Simulation summary

r²SCAN predicts that the BeIn$_{2}$O$_{4}$(1 2 1) surface in Pnma has an ionization energy of 6.6 eV. r²SCAN predicts that KSr$_{3}$Ge$_{2}$Ta$_{2}$O$_{12}$ in Pn$\bar{3}$m has a formation energy of -2.7 eV per atom. r²SCAN predicts that Ni2GaGe3 in P-4m2 has a volume of 15 Å³ per atom. GGA-PBEsol predicts that CsLaCu$_{2}$OI$_{4}$ in P2/m has a volume of 32 Å³ per atom. r2SCAN+rVV10 predicts that Cs$_{4}$Hg$_{2}$Br$_{3}$ in P4/mmm has a density of 5.55 g/cm³, an energy above competing phases of 41 meV/atom, a cohesive energy of 2.43 eV/atom and a states at Fermi level of 0.16 per eV per atom. r2SCAN+D4 predicts that SbAsSeS$_{2}$ in P2$_{1}$/c has a computed least direct gap of 1.75 eV. HSE gives InSe in Pnnm a computed least direct gap of 2.05 eV, a density of 5.70 g/cm³ and an energy above competing phases of 47 meV/atom. In experiments on InSe (phase not stated), the density is 5.55 g/cm³. In experiments on InSe (rhombohedral, R3m), the smallest direct gap is 1.35 eV. r2SCAN+rVV10 gives CuMg12Zn2MoTe16 in I-42m a formation energy of -0.8 eV per atom. r²SCAN predicts that the (2-1-12) surface of Lu6Ta3C8 in P-31m has a surface energy of 1.4 J/m². r²SCAN gives ZnHfN$_{2}$ in R$\bar{3}$m a computed least direct gap of 2.46 eV. r²SCAN predicts that the BaSr$_{3}$Ga$_{2}$Nb$_{2}$O$_{12}$(1 0 1) surface in P4$_{2}$/mcm has a surface energy of 1.4 J/m². r²SCAN gives BiMg$_{2}$VO$_{6}$ in Pnma a density of 5.09 g/cm³, an energy above competing phases of 4 meV/atom and a cohesive energy of 5.22 eV/atom. As measured, BiMg2VO6 (Cmcm) has a density of 5.093 g/cm³ (single crystal, calculated from X-ray cell, single-crystal X-ray diffraction).